When the (100) surface of Ti3Au4Al (I4/mmm) (11.0 Å film) is calculated with PET-OMat-S (machine-learned potential), the γ_surf is 1.31 J/m^2. We ran GGA-PBEsol on the (010) surface of MgCdS2 (Pmc21) (21.1 Å film) and found that its γ_surf is 0.43 J/m^2. We ran LDA on the (100) surface of Al5PSb4 (I-4) (9.5 Å film) (remark: doubtful: it includes the strain energy of another functional's geometry) and found that its γ_surf is 1.02 J/m^2. We ran r²SCAN on the (1 0 0) face of ordered Sr₀.₇Ca₀.₃ (#2) (11.1-Å-thick slab) and found that its γ_surf is 0.46 J/m^2. We ran PET-OMat-S (machine-learned potential) on the (101̄0) face of Mg₃Y₃CuZn₂ (#189) (19.2-Å-thick slab) and found that its γ_surf is 1.08 J/m^2. We ran r2SCAN+D3(BJ)-ATM+SOC on the (1 0 0) face of ordered InP₀.₂₅As₀.₇₅ (#31) (8.5-Å-thick slab) (remark: doubtful: it includes the strain energy of another functional's geometry) and found that its γ_surf is 0.71 J/m^2. We ran LDA on the (100) surface of stannite CuZn2InS4 (I-42m) (8.1 Å film) (remark: doubtful: it includes the strain energy of another functional's geometry) and found that its γ_surf is 1.22 J/m^2. When the (1 0 0) face of Hf₂PdSi₂ (#12) (8.9-Å-thick slab) is calculated with HSE (remark: doubtful: it includes the strain energy of another functional's geometry), the γ_surf is 2.22 J/m^2. When the (1 1 0) face of chalcopyrite Ga₀.₅Al₀.₅As (14.0-Å-thick slab) is calculated with LDA (remark: doubtful: it includes the strain energy of another functional's geometry), the γ_surf is 0.90 J/m^2. We ran HSEsol+SOC on the (100) surface of HfTi2O (Cmmm) (4.6 Å film) (remark: doubtful: it includes the strain energy of another functional's geometry) and found that its γ_surf is 2.13 J/m^2. When the (1 0 0) face of CaBiO₂I (#107) (4.0-Å-thick slab) is calculated with HISS+SOC (remark: doubtful: it includes the strain energy of another functional's geometry), the γ_surf is 0.44 J/m^2. When the (0 1 0) face of AgNi₂GaF₈ (#65) (10.1-Å-thick slab) is calculated with HISS (remark: doubtful: it includes the strain energy of another functional's geometry), the γ_surf is 0.30 J/m^2. We ran LDA on the (110) surface of SnPtO4 (I41md) (4.6 Å film) (remark: doubtful: it includes the strain energy of another functional's geometry) and found that its γ_surf is 1.83 J/m^2. We ran PET-OMat-S (machine-learned potential) on the (101̄0) face of LaPdGa (#189) (18.6-Å-thick slab) and found that its γ_surf is 0.91 J/m^2. We ran HSE on the (112̄0) face of BaPd₂Ge (#166) (8.7-Å-thick slab) (remark: doubtful: it includes the strain energy of another functional's geometry) and found that its γ_surf is 0.85 J/m^2. When the (1 0 0) face of MgTiIrPt (#119) (10.3-Å-thick slab) is calculated with r2SCAN+SOC (remark: doubtful: it includes the strain energy of another functional's geometry), the γ_surf is 2.13 J/m^2. When the (110) surface of Au3Cu2 (I4/mmm) (8.0 Å film) is calculated with EAM (force field), the γ_surf is 1.37 J/m^2. Experimentally, Cu0.4Au0.6 (alloy) has a mean surface energy of 0.91 J/m² (1123 K). We ran HSE on the (0 0 1) face of AuSb (#62) (11.2-Å-thick slab) (remark: doubtful: it includes the strain energy of another functional's geometry) and found that its γ_surf is 0.31 J/m^2. When the (0001) face of VCo₃ (#194) (18.0-Å-thick slab) is calculated with MACE-MPA-0 (machine-learned potential), the γ_surf is 2.33 J/m^2. We ran r²SCAN on the (11-20) surface of SrInAlGe2 (P3m1) (4.4 Å film) and found that its γ_surf is 0.71 J/m^2. We ran HSE on the (1 0 0) face of LaNiAs₂ (#129) (4.0-Å-thick slab) (remark: doubtful: it includes the strain energy of another functional's geometry) and found that its γ_surf is 0.78 J/m^2. We ran rev-vdW-DF2 on the (1 0 0) face of Sr₄Au₂N (#139) (10.1-Å-thick slab) (remark: doubtful: it includes the strain energy of another functional's geometry) and found that its γ_surf is 0.54 J/m^2. We ran r²SCAN on the (1 1 0) face of ordered Hf₀.₈Zr₀.₂C (#87) (5.2-Å-thick slab) and found that its γ_surf is 3.03 J/m^2. We ran r2SCAN+rVV10 on the (112̄0) face of FeCoNi₂ (#164) (3.7-Å-thick slab) (remark: doubtful: it includes the strain energy of another functional's geometry) and found that its γ_surf is 2.72 J/m^2. When the (0 1 0) face of NiCu₂Al₂ (#8) (5.3-Å-thick slab) is calculated with r2SCAN+rVV10, the γ_surf is 2.11 J/m^2. We ran PET-OMAD-S (machine-learned potential) on the (110) surface of IrPtSi (F-43m) (6.0 Å film) and found that its γ_surf is 2.31 J/m^2. We ran r²SCAN on the (100) surface of LaNiCuAl2 (P4/nmm) (8.4 Å film) and found that its γ_surf is 1.31 J/m^2. When the (1 0 0) face of Y₂MnAsO₈ (#119) (10.6-Å-thick slab) is calculated with HSE, the γ_surf is 0.55 J/m^2. We ran MS0 on the (1 0 0) face of Ga₃PAs₂ (#5) (11.8-Å-thick slab) (remark: doubtful: it includes the strain energy of another functional's geometry) and found that its γ_surf is 0.78 J/m^2. We ran MACE-MPA-0 (machine-learned potential) on the (0 1 0) face of double perovskite Sr₂CeIrO₆ (5.8-Å-thick slab) and found that its γ_surf is 0.98 J/m^2. When the (101̄0) face of NiGaF₆ (#148) (7.1-Å-thick slab) is calculated with r²SCAN (remark: doubtful), the γ_surf is 0.66 J/m^2. We ran r²SCAN on the (0 1 0) face of Rb₂CaZn₂Se₄ (#12) (8.2-Å-thick slab) and found that its γ_surf is 0.53 J/m^2.